First-principles data

ωB97M-V/SMD//B3LYP-D4 gives the first transition state in the aqueous cleavage of the Ga-O bond of Ga(OH)2(H2O)-OSn(OH)3 (a cluster model of an oxide of In, Ga, Zn or Sn, such as IGZO or ITO) by HF (3 further explicit waters, etchant at 1 mol/L, a path on which the metal first binds the new group; at this point: Ga-F forms and 3 H transfers) a Ga-O Wiberg bond order (bond to the leaving group) of 0.46, an intrinsic atomic orbital charge on the central Ga of 1.35 e, an intrinsic atomic orbital charge on the leaving O of -0.83 e and a Ga-F Wiberg bond order (forming bond) of 0.18.
ωB97M-V/SMD//B3LYP-D4 gives transition state 2 of the aqueous-phase GaCl₂(H₂O)-OGa(OH)₂(H₂O) + HCl reaction (Ga–O scission, cluster model of Ga₂O₃) (3 further explicit waters, etchant at 1 mol/L, its parts already together, a path on which the metal first binds the new group; at this point: Ga-O breaks) a Ga-O Wiberg bond order (bond to the leaving group) of 0.11, an intrinsic atomic orbital charge on the central Ga of 0.90 e and an intrinsic atomic orbital charge on the leaving O of -0.88 e.